| crystal | space group | case | functional | remark | result |
|---|---|---|---|---|---|
| Cu2O(100) with 5.6 bridging OH per nm² (a model of copper's native oxide) | - | butanethiol adsorbed, 1.43 nm² cell | rev-vdW-DF2//r2SCAN+rVV10 | not checked against measurements | E_ads of the molecule (negative = bound) -0.67 eV |
| BaMgSi | P4/nmm, #129 | at the r2SCAN equilibrium geometry | PBEsol + Boltzmann transport with a constant mean free path | not checked against measurements | [ρ(B) − ρ(0)]/ρ(0) (orbital, B ⊥ J, mean of three axes, Bλ = 100 T nm) 3.2 %; [ρ(B) − ρ(0)]/ρ(0) (orbital, B ⊥ J, mean of three axes, Bλ = 1000 T nm) 86 %; longitudinal orbital magnetoresistance Δρ/ρ at Bℓ = 100 T nm, averaged over three axes 1.1 %; longitudinal orbital magnetoresistance Δρ/ρ at Bℓ = 1000 T nm, averaged over three axes 13 % |
| gas-phase dissociative electron attachment e⁻ + SnMe2Et → SnMe2 + C2H5⁻ | - | - | CCSD(T)//ωB97X-D3(BJ) | not checked against measurements | reaction threshold energy from thermochemistry at 0 K 1.71 eV |
| gas-phase dissociative electron attachment e⁻ + AsH2(NMe2) → AsH2 + NMe2⁻ | - | - | r2SCAN-D4//ωB97X-D3(BJ) | not checked against measurements | reaction threshold energy from thermochemistry at 0 K 1.62 eV |
| amorphous Al2O3 with 7.2 OH per nm² | - | reaction [C2H5O]* + MoF6 → F* + [C2H5O]MoF5 at a full inhibitor layer of ethanol (bound by EtOH + OH* → C2H5O* + H2O; 5.4 per nm²), less one molecule per cell,, 1.11 nm² cell, gas at 10 Pa | transition-state theory on optB88-vdW//r2SCAN+rVV10 | not checked against measurements; from a constrained structure, not a true saddle; one patch of a glass that a learned potential made; the slab has a lower form; with estimated vibrations | log10(r_net / s⁻¹) per site at 250 °C, competing reactions neglected 3.2; log10(r_net / s⁻¹) per site at 400 °C, competing reactions neglected 2.3; log10(r_net / s⁻¹) per site at 550 °C, competing reactions neglected 1.7 |
| N on S's site beside N on S's site in the same plane in free-standing monolayer 2H-WS2 | - | - | rev-vdW-DF2 | such values missed their lab check | E(0/+1) - E_VBM -0.35 eV; E_CBM - E(0/+1) 2.21 eV; CTL (+1/0) w.r.t. vacuum -6.28 eV; E(-1/0) - E_VBM 0.97 eV; E_CBM - E(-1/0) 0.89 eV; CTL (0/-1) w.r.t. vacuum -4.96 eV |
| amorphous SiO2 with 4.1 OH per nm² | - | reaction O-H* + Hf(OiPr)4 → O-Hf(OiPr)3* + iPrOH (Hf(OiPr)4 = tetraisopropoxohafnium) at a full inhibitor layer of acetic acid (bound by AcOH + OH* → C2H3O2* + H2O; 3.4 per nm²), less one molecule per cell,, 1.45 nm² cell | rev-vdW-DF2//r2SCAN+rVV10 | not checked against measurements; one patch of a glass that a learned potential made; the slab has a lower form | final-state energy with products adsorbed, relative to reactants at infinite separation -1.56 eV |
| the gas-phase reaction Al(acac)Cl2 → Al(acac)Cl + Cl | - | acac: acetylacetonate | a collision-limit estimate on ωB97M(2)//PBE0-D3(BJ) with Lindemann falloff | not checked against measurements | upper bound on the rate constant as log10(k/s⁻¹), 300 °C, 100 Pa N2 -30.6 |